Simulation summary

1. Sr$_3$Se$_2$Te (space group P-3m1): DFT-PBEsol static dielectric constant 11.7
2. CsRbCa$_2$As$_2$ (space group P4mm): DFT-PBEsol static dielectric constant 12.8
3. BeZn$_4$Se$_2$Te$_3$ (space group Cm), at p = 2 GPa: DFT-r2SCAN static dielectric constant 9.6
4. Mg$_2$BN$_2$Br (space group C2/c), at p = 2 GPa: DFT-PBEsol static dielectric constant 9.9
5. KAlSeTe (space group I2$_1$2$_1$2$_1$): DFT-PBEsol static dielectric constant 9.7
6. Cd3Al2Se6 (space group R3): DFT-PBEsol static dielectric constant 9.8
7. Na$_2$AlGaS$_3$Te (space group P1): DFT-PBEsol static dielectric constant 8.9
8. TiGeSi$_2$O$_8$ (space group Immm), under biaxial strain of +0.8% in the (001) plane: DFT-PBEsol static dielectric constant 22.5